PBE run on monoclinic Bi3Ca2Mg4P (Cm) finished: cell volume per atom = 28 Å^3/atom
PBEsol run on Li2ScBiS4 (C2/m) finished: hole conductivity effective mass (directional harmonic mean) = 0.683 m_e
PBE run on hexagonal lithium bromide (LiBr) (P6_3/mmc), (10-10)-plane biaxial strain: -2% finished: softest optical mode frequency at q = 0 (negative if unstable) = 74.76 1/cm, average electronic part of the relative permittivity = 3.488; vs experiment: unstrained LiBr (Fm-3m): electronic permittivity 3.04
PBEsol run on orthorhombic FeMnPdPt (Pmmm) finished: cell volume per atom = 14 Å^3/atom